First-principles data

[BEEF-vdW] Mg₂MnSe₃ (space group Imm2): electron band mass = 1.75 m0
[GGA-PBEsol] PuPt (space group Pm3̄m): V/N = 21 Å³ per atom
[MACE-MPA-0 (machine-learned potential)] Fe₄CoAl₂ (space group R3̄m) (remark: without LO-TO splitting): top zone-centre optical mode = 314 cm-1
[r²SCAN] Mg₃VNi₄ (space group R3̄m), using the Mg₃VRh₄ cell parameters: mean nearest-neighbour distance = 2.501 Å, mean distance between the nickel site and the 14 closest atoms = 2.832 Å
[MACE-MPA-0 (machine-learned potential)] MgIr₈ (space group I4/mmm): min. optical phonon freq. at Γ (imag. as negative) = 98.48 cm-1
[GGA-PBEsol] Zr₂Ti₂Au (space group Cmmm): min. optical phonon freq. at Γ (imag. as negative) = 48.47 cm-1
[r²SCAN] Co₃Ni₅Sn₄ (space group P3m1) (remark: doubtful): total magnetic moment per atom = 0.3 μB per atom
[MACE-MPA-0 (machine-learned potential)] Hf2Ni3Si4 (space group P-3m1): isotropic shear modulus μ (Hill approximation) = 42.20 GPa, VRH-averaged elastic modulus E = 115.1 GPa, C11 = 190.9 GPa, C12 = 92.27 GPa, C13 = 121.8 GPa, C33 = 228.1 GPa